[r2SCAN meta-GGA] Mn replacing Co at the coincidence heterointerface of CoSi(001) in the B20 structure and the Ti-terminated (111) face of TiN, substituting on the most compressed Co site, one solute atom per 1.15 nm², matched at 6:15 surface cells, rotated by 0°, TiN strained by 1.5% and -2.4% (remark: not checked against measurements; an idealized interface, with no sites tried inside the TiN; r2SCAN probably overstates its magnetism; the host has moments that may be an artifact; the interface was relaxed in a higher electronic state): bulk-to-segregation-site energy difference for the solute, substitutional in bulk CoSi as reference (negative = exothermic segregation) = -0.09 eV